CuAl5 (P-3m1), uniaxially strained by -4.5% along [0001]
functional: r2SCAN
remark: without LO-TO splitting
ω_max(Γ): 367 1/cm

GeSe, isolated sheet, at the lattice parameters of GeS
functional: rVV10
remark: doubtful: it relaxed to a cell whose proportions differ from the given one's by over 8%
electron affinity χ: 3.73 eV

CuBiTe2 (R3m)
functional: PET-OMat-S (machine-learned potential)
C11: 40.60 GPa
C12: 29.97 GPa
C13: 29.13 GPa
C33: 61.64 GPa
C44: -8.30 GPa

SnSi2O6 (C2)
functional: LDA
V/N: 13.4 A^3/atom

La4BiSb3 (Pm-3m), -2.25% uniaxial deformation along [001], cell otherwise fixed
functional: PBE+D3(BJ)
E_strained − E_unstrained: 7.977 meV/atom
uniaxial stress σ (positive in tension): -3.617 GPa

K2GeBr6 (P21/c)
functional: LAK
remark: doubtful
harmonic average of the effective mass of holes over crystal directions: 1.850 m_e

θ-TaN (P-6m2)
functional: LDA
remark: doubtful: it includes the strain energy of another functional's geometry
ΔE_f: -1.60 eV/atom
experiment: TaN (phase not stated): formation enthalpy -58.2 kcal/mol (298 K)

Hg2ZnS2Se (P3m1)
functional: PW91
ΔE_f: -0.35 eV/atom